Calculated properties

| Crystal | Space group | System | Theory | Result |
|---|---|---|---|---|
| Y₅Te | - | (110)-oriented film, about 13 Å thick, with La for the outermost Y | HSE06 hybrid DFT | density of electronic states g(E) within roughly 0.2 eV on either side of the Fermi level 1.033 states/eV per atom |
| CoC₆N₆H₈O₂ | C2/m | - | r2SCAN meta-GGA | max. atomic spin moment m_s 2.662 μB |
| SrAu₂SiSe₄ | I222 | - | PET-OMat-S (machine-learned potential) | E_form -0.7 eV/atom |
| Co₂Pd₄Ni₅ | C2/m | - | HSE06 hybrid DFT | calculated band gap 0.0 eV |
| ScHfNi | Pnma | - | HSE06 hybrid DFT | calculated band gap 0.0 eV |
| Ir₄Ni (100) | I4/m | 14.9 Å film | vdW-DF3-opt2 | work function Φ 5.3 eV |
| bct Sn (001) | I4/mmm | 21.9 Å film | DFT (PBEsol) | average nearest-neighbour interatomic distance 3.177 Å; slab thickness between the outermost nuclei 19.77 Å; minimum interatomic distance 3.103 Å |
| Ba₃P₂O₂Se₆ | P3̄m1 | - | MS1 | E_form -1.6 eV/atom |
| NiPtSn | P2₁/m | - | DFT (PBEsol) | calculated band gap 0.0 eV |
| Mn₂CoGe | P4/mmm | neutral Co vacancy, 32-atom cell | r2SCAN meta-GGA | density of electronic states g(E) within roughly 0.4 eV on either side of the Fermi level 0.604 states/eV per atom; spin polarization near E_F -30.72 %; M_tot per cell 55.58 μB; max. atomic spin moment m_s 3.007 μB |
| TiNbGa₆ | P4/mmm | Pb dopant on a Ga site (next to 8 Ga and 4 Nb), 1 in 24 | r2SCAN meta-GGA | lattice constant a 3.809 Å; unit-cell edge length c 8.789 Å; ⟨d⟩ from the doped site to its 12 NNs 2.926 Å; relative change in mean atomic volume 2.502 % |
| Ca₂MgPd₂ | Immm | - | r2SCAN meta-GGA | lattice constant a 4.313 Å; unit cell dimension b 5.905 Å; unit-cell edge length c 8.914 Å; density ρ 4.642 g/cm3; average nearest-neighbour interatomic distance 2.839 Å; minimum interatomic distance 2.664 Å |